Computed values

formula  symmetry  method  density [g/cm³]  energy above competing phases [meV/atom]  cohesive energy [eV/atom]
Na4PbO4  #2  r²SCAN  4.34  22  3.49